hexagonal germania, Mg(Ge) by HSE (remark: this charge state isn't settled) → dNN(Mg–O) at q = -1 1.86 Å, magnesium displacement from the lattice site in the -1 charge state 0.38 Å, dNN(Mg–O) at q = -2 1.90 Å, magnesium displacement from the lattice site in the -2 charge state 0.15 Å
gas-phase dissociative ionization e⁻ + InMe(dmae) → InMe⁺ + dmae + 2 e⁻, dmae: 2-dimethylaminoethoxo by B2GP-PLYP-D3(BJ)//ωB97X-D3(BJ) (remark: not checked against measurements) → reaction threshold energy from thermochemistry at 0 K 9.83 eV
melt-quenched amorphous InGaZnO4 (quench rate 3 K/ps), In atom (bonded to 4 O and 1 H; to 5 O without the defect; 2.06 Å from the defect) at an O vacancy holding one H (charge +1; as H on metal; the missing O was bonded to 1 In, 1 Ga and 2 Zn; nearest metals Zn at 1.8 Å, In at 2.2 Å, Zn at 2.3 Å, Zn at 3.0 Å and Ga at 3.1 Å) by LAK on r²SCAN geometries (remark: such values missed their lab check, which had only other elements; a learned potential made the glass) → ¹¹⁵In quadrupolar coupling constant C_Q -201 MHz
gas-phase proton-transfer reaction TaBr5 + HCOOH → Ta(HCOO)Br4 + HBr by PBE0-D3(BJ)//ωB97X-D3(BJ) (remark: the same calculation in ωB97M-V missed its lab check on transition metals' reaction enthalpies) → ΔrH(298 K) -10.3 kJ mol⁻¹